First-principles data

Within DFT-PBEsol, randomly distributed As_Ru substitutional defects in Ru (space group P6₃/mmc, no. 194) (concentration of 12.0 per 100 host sites) is found to have a root-mean-square displacement of atoms from their ideal lattice positions of 0.11 Å and a greatest principal strain in any simulation cell with respect to the perfect crystal of equal volume, uncertain by ≤2 points of 0.6 %.
Within DFT-PBEsol, randomly distributed F_C substitutional defects in WC (space group P6̄m2, no. 187) (defect-to-lattice-site ratio 2.9:100, corresponding to 6% of the carbon positions) is found to have a root-mean-square displacement of atoms from their ideal lattice positions of 0.04 Å and a greatest principal strain in any simulation cell with respect to the perfect crystal of equal volume, uncertain by ≤2 points of 0.3 %.
Within DFT-PBEsol, randomly distributed As_W substitutional defects in W (space group Im3̄m, no. 229) (concentration of 3.0 per 100 host sites) is found to have a root-mean-square displacement of atoms from their ideal lattice positions of 0.02 Å and a greatest principal strain in any simulation cell with respect to the perfect crystal of equal volume, uncertain by ≤2 points of 0.1 %.